First-principles data

We ran PET-MAD on the (10-10) face of TiP (P6_3/mmc) and found that its energy of the H2 dissociation transition state, optimised and evaluated with a machine-learned interatomic potential is 0.53 eV, its E_ads(H2, molecular) (MLIP energies and geometries) is -0.14 eV and its dissociative adsorption energy of H2 with fragments on neighboring sites, relaxed and evaluated with a machine-learned potential is 0.44 eV.
We ran PET-MAD on the (001) face of Ni2Pd2Bi3Sb (Pmm2) and found that its energy of the H2 dissociation transition state, optimised and evaluated with a machine-learned interatomic potential is -0.03 eV and its dissociative adsorption energy of H2 with fragments on neighboring sites, relaxed and evaluated with a machine-learned potential is -0.13 eV.
We ran PET-MAD on the (001) face of GdB2C2 (P4/mbm) and found that its energy of the H2 dissociation transition state, optimised and evaluated with a machine-learned interatomic potential is 0.54 eV, its E_ads(H2, molecular) (MLIP energies and geometries) is -0.30 eV and its dissociative adsorption energy of H2 with fragments on neighboring sites, relaxed and evaluated with a machine-learned potential is 0.03 eV.
We ran PET-MAD on the (0001) face of AlB (P-3m1) and found that its energy of the H2 dissociation transition state, optimised and evaluated with a machine-learned interatomic potential is 0.91 eV and its dissociative adsorption energy of H2 with fragments on neighboring sites, relaxed and evaluated with a machine-learned potential is 0.27 eV.
When the (0001) face of Ga2Ti4N3 (R-3m) is calculated with PET-MAD, the energy of the H2 dissociation transition state, optimised and evaluated with a machine-learned interatomic potential is 0.92 eV and the dissociative adsorption energy of H2 with fragments on neighboring sites, relaxed and evaluated with a machine-learned potential is -0.17 eV.